At the harmonic transition-state theory on rev-vdW-DF2 level, the elementary step SiI2N(CH3)2* + * → N(CH3)2* + SiI2* on Si-terminated NbSi2(10-12) (remark: this method missed its lab check on barriers) shows a log10 of the forward rate constant in s⁻¹ at 200 °C of 7.9, a log10 of the forward rate constant in s⁻¹ at 300 °C of 8.8 and a log10 of the forward rate constant in s⁻¹ at 400 °C of 9.5.
According to rev-vdW-DF2, *SiH2CH3 → *SiHCH3 + *H on NiSi2(111) (Si-terminated) (remark: not checked against measurements) has a reaction energy with each species adsorbed separately of 0.07 eV.
At the rev-vdW-DF2//r²SCAN+rVV10 level, tricarbonyl(trimethylenemethane)ruthenium adsorbed on a full inhibitor layer of trichloro(propyl)silane (bound by Si(nPr)Cl3 → SiC3H7Cl2* + Cl*; 1.7 per nm²), less one molecule per cell, on clean TiN(100) (1.78 nm² cell) (remark: not checked against measurements; its electronic state is in doubt) shows an energy change on adsorption of the intact molecule (negative if bound) of -0.99 eV.
At the optB86b-vdW on r²SCAN geometries level, dissolved Ag in Ta2N (P-31m) (rich limits set by the pure elements or spontaneous vacancies, ignoring other compounds) (remark: the same calculation in r2SCAN missed its lab check) shows an activation energy for Ta-vacancy-mediated diffusion at equilibrium under Ta-rich conditions, referenced to the most stable site of 6.19 eV and a Q (V_Ta mechanism, equilibrium, N-rich, from the most stable site) of 4.64 eV.
According to DFT (r2SCAN), InGaZnO4 (R3m) with Ti on 25% of the In sites (3.1×10²¹ cm⁻³) (crystal with Ga and Zn in separate layers, periodic array of neutral dopants, at the undoped r2SCAN lattice, no spin-orbit coupling) (remark: not checked against measurements; dopant states pin the Fermi level, so the carrier count is an estimate) has a mean energy of the lowest majority-spin Ti d level in the conduction band (above the valence band edge) of 2.66 eV, a bottom of the lowest majority-spin Ti d level in the conduction band (above the valence band edge) of 2.30 eV, a top of the lowest majority-spin Ti d level in the conduction band (above the valence band edge) of 2.73 eV, a lowest majority-spin Ti d-level occupancy in the CB of 80 % and a share on Ti of the lowest majority-spin Ti d level in the conduction band of 84 %.
According to hybrid DFT (HSE06), a vacant silicon site in 4H-carborundum (#186) (on the quasi-cubic site of Si, net spin 3 μB at charge -1 and 2 μB at charge -2, in a metastable form at charge -1) (remark: such values missed their lab check) has an emission linewidth at 0 K for electron capture by the -1 charge state of 0.33 eV and a free-to-bound emission linewidth at 0 K (hole capture in charge state -2) of 0.38 eV.
According to LAK with a full core hole on r²SCAN geometries, an O atom (neighbours Ga at 1.84 Å (which has 4 O), Ga at 1.87 Å (4 O), In at 2.09 Å (5 O)) in amorphous oxide with a metal composition of In:Ga:Zn = 1:3:6 (defect-free, quenched sample 2, 1 eV broadening, energy scale calibrated to ZnO's measured peak) (remark: such values missed their lab check; a learned potential made the glass) has an O K-edge XANES onset energy at σ = 0.25 Mb of 532.74 eV, a centre of gravity of the oxygen K-edge X-ray absorption spectrum over 528–548 eV of 538.58 eV, a position of the 1st of 3 absorption peaks at the O K edge of 534.4 eV, a photon energy of O K-edge absorption peak 2 of 3 of 537.7 eV and a hν at O K-edge XAS peak 3 of 3 of 546.3 eV.
At the ωB97M-V//ωB97X-D3(BJ) level, gaseous CoF2(NH2) (name: amidodifluorocobalt) (remark: a structure keeps a stray imaginary mode) shows a Co 3d weight in the excess-electron MO of the relaxed anion of 87 %, a N 2p weight in the excess-electron MO of the relaxed anion of 6 %, a F 2p weight in the excess-electron MO of the relaxed anion of 5 % and a r_rms (added-electron orbital, anion at its optimized geometry) of 1.0 Å.
At the r²SCAN+rVV10 level, AlN (wurtzite), Ca content 16.7% and Si content 16.7% of cation sites (stress-free, one quasi-random Al32Ca8Si8N48 cell) shows a mass per unit volume of 3.237 g/cc, an effective polar phonon frequency perpendicular to the c axis of 593 cm-1 and an effective frequency of polar phonons polarised along c of 526 cm-1.
According to DFT (r2SCAN), Pd2Tl (#62) (r2SCAN structure, axes b < a < c) has a G/A (ballistic) across (111) of 0.527 ×10¹⁵ S/m².
At the r²SCAN on HSE06 geometries level, phosphorus incorporated on the nitrogen sublattice in beta-trisilicon tetranitride (#176) (charge -1, spin 1/2, on the N site with 3 Si at a mean 1.74 Å, about C1 symmetry, nucleus: Si with 4 N at 1.71 to 1.73 Å, 4.77 Å from the atom with the most spin) (remark: this charge is never the stable one; the isotropic part lacks core polarization) shows a ²⁹Si isotropic hyperfine coupling constant of -77.1 MHz and an anisotropic part b of the silicon-29 hyperfine interaction (where A∥ = a + 2b) of -3.52 MHz.
According to hybrid DFT (HSE06), a tungsten interstitial in gallium mononitride (net spin 0 μB at charge +4 and 1 μB at charge +3, in a metastable form at charge +3) (remark: the carrier changes its orbital on the way; from an extrapolated curve; such barriers missed their lab check, and real ones can be far lower) has an E_b,n (classical, CC diagram, q = +4 before capture) of 0.21 eV.